Formula	Symmetry	System	Method	Lowest zone-center optical phonon frequency (negative if imaginary) [1/cm]
MgTiO3	I4/mcm	-	MACE-MPA-0 (machine-learned potential)	-265.6
fluorite-type CoSi2	Fm-3m	-1% uniaxial strain along [111]	GGA-PBEsol	342.0